{"compound": "NaCl-type Al0.75Sc0.25N with zinc substituting for 2.08% of the cations and oxygen for 2.08% of the anions", "system": "fully relaxed Al35Sc12ZnN47O supercell, one special quasi-random structure", "method": "r²SCAN+rVV10", "cell volume normalised by the number of cation sites [Å³]": 18.19}
{"compound": "gas-phase dissociative ionization e⁻ + NEt → CH3CHN⁺ (rearranged) + H + 2 e⁻", "system": "parent molecule: ethylnitrene", "method": "ωB97M-V//ωB97X-D3(BJ)", "remark": "not checked against measurements", "minimum energy thermochemically required for the reaction at 0 K [eV]": 7.69}
{"compound": "an N dangling bond (backed by two Si) near the interface of SiO2 on Si3N4 (model 2)", "system": "2.7 Å into the amorphous Si3N4 from interface 2", "method": "TASK", "remark": "one site in one model; shallow levels aren't counted; the defect moves or rebonds away from this site; probably a metastable form", "equilibrium charge state over the entire bandgap of amorphous Si3N4 [e]": -1}
{"compound": "single interstitial Ru atom in a-Nb2O5", "system": "q = 0, average of the lowest-energy sites of the cells", "method": "DFT-r2SCAN", "remark": "this method missed its lab check; a learned potential made the glass", "nearest-neighbor distance of Ru [Å]": 2.02}
{"compound": "nitrogen incorporated in place of oxygen in an amorphous In-Ga-O network (In-to-Ga ratio of 3 to 1)", "system": "site mean", "method": "DD-PBE0", "remark": "a learned potential made the glass; not checked against measurements, and a related check on crystals missed; a single hole may be bound too weakly", "(+/0) CTL below the CBM [eV]": 0.60, "(0/-) CTL below the CBM [eV]": 0.96, "(+/0) CTL above the VBM [eV]": 2.41, "(0/-) CTL above the VBM [eV]": 2.05}
{"compound": "the reaction SiH4* + I* → SiH3* + HI* on Si-terminated tetragonal MoSi2(112)", "method": "harmonic transition-state theory on RPBE//rev-vdW-DF2", "log10 of the forward rate constant in s⁻¹ at 200 °C, per site at unit coverages": -1.3, "log10 of the forward rate constant in s⁻¹ at 300 °C, per site at unit coverages": 0.9, "log10 of the forward rate constant in s⁻¹ at 400 °C, per site at unit coverages": 2.5, "log10 k_b (s⁻¹ per site, unit coverages) at 300 °C": 7.5}
{"compound": "monoclinic HfO2", "space_group": "P21/c", "system": "H on O's site, on the 4e site with 3 Hf + 1 O neighbours at a mean 2.19 Å", "method": "r²SCAN with HSE06 band edges + a polaron self-interaction correction", "remark": "a charge may not be stable; the host's gap may be too narrow; the carriers probably lie mostly on the host's atoms; this method missed its lab check", "(+/0) CTL above the VBM [eV]": 5.02, "(+/0) CTL below the CBM [eV]": 0.66}
{"compound": "the reaction Al(N(CH3)2)(acac)* → Al(acac)* + N(CH3)2* on Al/Ir-terminated IrAl(110)", "system": "acac: acetylacetonate", "method": "RPBE//rev-vdW-DF2", "remark": "this method puts whole depositions too far uphill", "ΔE_r (each adsorbed species calculated separately) [eV]": 0.38}
{"compound": "ethylenediamine-assisted hydrolysis of the Si–O bond in Si(OH)2F-OSi(OH)3 (SiO2 cluster model) in aqueous solution", "system": "3 additional explicit water molecules, 1 M etchant, associative pathway, not the lowest path found", "method": "r²SCAN-D4/SMD//B3LYP-D4", "remark": "this method missed its lab check", "largest free energy barrier at 25 °C measured from the reactants or any preceding minimum [kJ/mol]": 48.3}
{"compound": "an isolated pair of neutral Ga and W atoms", "system": "lowest electronic state found, head-on collision, by centre-of-mass energy", "method": "scalar-relativistic MP2", "remark": "not checked against measurements; lacks spin-orbit coupling, which matters here", "closest-approach distance at 1 eV [Å]": 1.961, "closest-approach distance at 3 eV [Å]": 1.843, "closest-approach distance at 30 eV [Å]": 1.380, "closest-approach distance at 100 eV [Å]": 1.113}
{"compound": "monoclinic ZrO2", "system": "La dopant on a Zr site (La_Zr), charge +1, spin 1, about C1 symmetry, nucleus: O with 1 O at 2.11 Å and 4 Zr at 2.22 to 2.45 Å, 2.11 Å from the atom with the most spin", "method": "r²SCAN on HSE06 geometries", "remark": "a lower, rearranged state exists", "nuclear quadrupole coupling constant of ¹⁷O [MHz]": -6.57, "Voronoi atomic spin population ρ [electrons]": 0.424}
{"compound": "HCOOH on Ru(10-11)", "method": "r²SCAN+rVV10//rev-vdW-DF2", "remark": "the same calculation in rev-vdW-DF2 missed its lab check on binding energies", "ΔG_ads (harmonic approximation, 200 °C, 10 Pa) [eV]": -0.02, "ΔG_ads (harmonic approximation, 300 °C, 10 Pa) [eV]": 0.25, "ΔG_ads (harmonic approximation, 400 °C, 10 Pa) [eV]": 0.53}
{"compound": "C2H2 adsorbed on Ni-terminated δ-Ni2Si(100) (axes b < a < c)", "method": "detailed balance with unit sticking on rev-vdW-DF2", "remark": "this method missed its lab check on binding energies", "log₁₀ of the desorption rate coefficient in s⁻¹ at 200 °C": -4.4, "log₁₀ of the desorption rate coefficient in s⁻¹ at 300 °C": -0.6, "log₁₀ of the desorption rate coefficient in s⁻¹ at 400 °C": 2.0}
{"compound": "the aqueous cleavage of the Ge-Si bond of Ge(SiH3)(OH)2-SiH3 (a cluster model of SiGe) by NH2O⁻", "system": "3 further explicit waters, etchant at 1 mol/L, associative path", "method": "LC-ωPBE-D3(BJ)/SMD//B3LYP-D4", "remark": "this method missed its lab check; the change with temperature is unreliable; ωB97M-V's barriers for Ge and SiGe are far above those from measured etch rates", "log10 of the per-bond transition state theory rate in s⁻¹ at 80 °C in 1 M etchant": -1.9}
{"compound": "polar orthorhombic (Pca21) ZrO2 with La on 3.12% of the cation sites and Nb on 3.12% of the cation sites", "system": "stress-free, one quasi-random Zr30LaNbO64 cell, single domain, axis 1 the long one and 3 along the polarization as counted from fluorite", "method": "r²SCAN+rVV10", "remark": "not checked against measurements", "C11 [GPa]": 351, "C22 [GPa]": 378, "C33 [GPa]": 359, "C23 [GPa]": 125, "C13 [GPa]": 103, "C12 [GPa]": 138}
{"compound": "amorphous SiO2 with 4.1 OH per nm²", "system": "full inhibitor layer of trimethoxy(phenyl)silane (bound by SiPh(OMe)3 + H* → SiC8H11O2* + CH4O), 1.45 nm² cell, 2.1 molecules per nm²", "method": "r²SCAN+rVV10", "remark": "this method missed its lab check on layers' densities and losses; one patch of a glass that a learned potential made; the slab has a lower form; this layer may not form", "average ΔE of reaction per molecule [eV]": -0.77, "reaction energy of putting back the most weakly held molecule [eV]": -0.94}
{"compound": "fcc Ir(111) / 4 atomic planes of CsCl-type NiAl(110) / fcc Ir(111) junction", "system": "listed from the bottom up, matched at 13:7:13 surface cells, strained by up to 1.8%, close-packed rows parallel, the two leads twinned", "method": "DFT-r2SCAN", "remark": "an idealized interface", "electrons lost per unit area by the lower Ir (Bader analysis, negative if gained) [e/nm²]": -7.7, "Q_Bader/A of the NiAl [e/nm²]": 15.5, "areal Bader charge density of the top Ir [e/nm²]": -7.7}
{"compound": "nitrogen incorporated in place of oxygen in an amorphous In-Zn-O network (In-to-Zn ratio of 1 to 5)", "system": "at the oxygen position bound to zinc at 1.96, 1.98 and 2.00 Å and to indium at 2.23 Å before defect formation", "method": "DD-PBE0", "remark": "a learned potential made the glass; not checked against measurements, and a related check on crystals missed; one site in one model", "(+/-) CTL below the CBM [eV]": 1.06, "(+/-) CTL above the VBM [eV]": 1.61}
{"compound": "clean Si(001)-2×1 with rebonded SB steps", "system": "reaction SiH4(g) → SiH3* + H* (dissociative adsorption) at the two atoms of the upper terrace's last dimer (bare Si and bare Si), 4.73 nm² cell", "method": "transition-state theory on HSE06-D3(BJ)//r²SCAN+rVV10", "remark": "r2SCAN+rVV10 missed its lab check on barriers; the steps were kept buckled, though a level form with spins is lower in some methods", "log10 r (r in s⁻¹ per free site), from the gas phase at 1 Torr and 400 °C": 3.8, "log10 r (r in s⁻¹ per free site), from the gas phase at 1 Torr and 600 °C": 3.7, "log10 r (r in s⁻¹ per free site), from the gas phase at 1 Torr and 800 °C": 3.6, "log10 r (r in s⁻¹ per free site), from the gas phase at 1 Torr and 1000 °C": 3.6, "log10 of the rate constant in s⁻¹ from the adsorbed state at 400 °C": 8.9, "log10 of the rate constant in s⁻¹ from the adsorbed state at 600 °C": 9.5}
{"compound": "non-crystalline In–Ga–Zn oxide with [In]:[Ga]:[Zn] = 3:1:2", "system": "O atom (bonded to 2 In, 1 Ga and 1 Zn at 1.85 to 2.27 Å), quenched sample no. 1, free of defects", "method": "r²SCAN with semicore states", "remark": "such values missed their lab check; a learned potential made the glass", "¹⁷O C_Q [MHz]": 3.12}
{"compound": "Mo (110), bare", "system": "tricarbonyl(cycloheptatriene)molybdenum adsorbed on a full inhibitor layer of acetylacetone (enol) (bound by Hacac → C5H7O2* + ½ H2; 3.3 per nm²), less one molecule per cell,, in-plane cell area 1.54 nm²", "method": "transition-state theory on optB88-vdW//r²SCAN+rVV10", "remark": "not checked against measurements; with estimated vibrations", "activation energy of non-dissociative desorption at 250 °C (Arrhenius) [eV]": 1.34, "decadic logarithm of the molecular desorption rate constant in s⁻¹ at 150 °C": 4.8, "decadic logarithm of the molecular desorption rate constant in s⁻¹ at 250 °C": 7.9, "decadic logarithm of the molecular desorption rate constant in s⁻¹ at 350 °C": 9.9}
{"compound": "SiO2 on Si(001) (model 4)", "system": "Si atom (bonded to 1 O at 1.67 Å and 3 Si at 2.31 to 2.40 Å; 2.0 Å into the Si from the interface) in a stack", "method": "DFT-HSE06", "remark": "one small model of the interface", "IAO atomic charge of silicon in the electronic ground state [e]": 0.57}
{"compound": "gaseous Au(CNMe)", "system": "name: (methyl isocyanide)gold", "method": "ωB97M-V//ωB97X-D3(BJ)", "Au(6s) character of the attached electron's orbital after anion fragmentation [%]": 98, "r.m.s. radius of the captured electron's orbital in the anion after dissociation [Å]": 1.9}
{"compound": "polar orthorhombic (Pca21) ZrO2 with Sc on 6.25% of the cation sites and compensating vacancies on 1.56% of the O sites", "system": "(001) film at +1% biaxial strain, one quasi-random Zr30Sc2O63 cell, uniform polarization reversal through the tetragonal structure", "method": "DFT (LDA)", "remark": "the same calculation in r2SCAN+rVV10 missed its lab check; real films switch at far lower fields", "intrinsic E_c from the steepest slope of the path (forward) [MV/cm]": 8.5, "backward intrinsic coercive field (maximum-slope estimate from the switching path) [MV/cm]": 8.0}
{"compound": "junction with 4 atomic layers of NaCl-type TiN(001) sandwiched between bcc W(110) electrodes", "system": "bottom layer first, near-coincidence cell with 15, 12 and 15 surface unit cells, strain no more than 2.2%, twist angles between neighbouring crystals' close-packed directions θ_1 = 8°, θ_2 = 8°", "method": "DFT-r2SCAN", "remark": "an idealized interface", "interlayer separation, TiN to upper tungsten [Å]": 2.09, "minimum N–W separation across the TiN/upper W interface [Å]": 2.10, "minimum Ti–W separation across the TiN/upper W interface [Å]": 2.65}
{"compound": "gas-phase reaction Al(CH3O)I2 → AlHI2 + HCHO", "method": "r²SCAN-D4//PBE0-D3(BJ)", "remark": "the same calculation in ωB97M-V missed its lab check on main-group barriers; the saddle lies below the separated products", "ΔH‡(298 K), single step [kJ/mol]": 175.6}
{"compound": "third intermediate in the aqueous cleavage of the Si-O bond of Si(OSiH3)2(OCH3)-OSiH3 (a cluster model of SiO2) by water (helped by H3PO4)", "system": "3 further explicit waters, etchant at 1 mol/L, associative path; at this point: adduct", "method": "B3LYP-D4/C-PCM", "r(Si–O_leaving) [Å]": 1.728}
{"compound": "body-centered cubic Nb", "system": "Si-vacancy complex (V_Nb–Si_Nb), ground-state configuration along the migration path", "method": "DFT-r2SCAN", "remark": "the same calculation in PBEsol missed its lab check", "lowest principal value of the force dipole tensor (positive when it dilates the crystal) [eV]": -16.2, "intermediate eigenvalue of the elastic dipole tensor (positive for lattice expansion) [eV]": -16.2, "elastic dipole tensor, max. principal value (> 0 for expansion) [eV]": -13.1}
{"compound": "near-interface Si dangling bond with three N back-bonds at Si3N4 on both polar faces of Al0.25Ga0.75N", "system": "5.1 Å into the amorphous Si3N4 from interface 2, the N face, (000-1), of Al0.25Ga0.75N against Si3N4, total charge 0, reaction: Si-H + H′2 → Si-H′ + HH′", "method": "r²SCAN + harmonic transition-state theory", "remark": "one path at one site in one model; only H's modes are counted; no tunnelling; not checked against measurements", "H/D KIE for the forward step at 125 °C": 2.1, "H/D KIE for the forward step at 400 °C": 2.0}
{"compound": "gas-phase ion-pair formation e⁻ + Co(CO)2(NO)(NCMe) → Co(CO)(NO)(NCMe)⁻ + CO⁺ + e⁻", "system": "NCMe: acetonitrile", "method": "ωB97M-V//ωB97X-D3(BJ)", "remark": "not checked against measurements; spin-contaminated", "minimum energy thermochemically required for the reaction at 0 K [eV]": 14.99}
{"compound": "(10-14)/(10-14) symmetric tilt interface with common [1-210] axis between two grains of hcp Os", "method": "DFT-r2SCAN", "remark": "not checked against measurements", "work of separation relative to the crystal's relaxed free surfaces [J/m2]": 5.41, "ideal work of cleavage of the bulk crystal on the GB planes [J/m2]": 7.64}
{"compound": "gas-phase reaction MoOBr2 → MoBr2 + O", "method": "a collision-limit estimate on ωB97M(2)//PBE0-D3(BJ) with Lindemann falloff", "remark": "not checked against measurements", "upper-limit log10 k (k in s⁻¹) at 300 °C with 100 Pa of N2 as bath gas": -46.4}